First-principles data

r²SCAN+rVV10 run on O3PdSr2(001) [Immm] finished: surface energy = 0.89 J/m2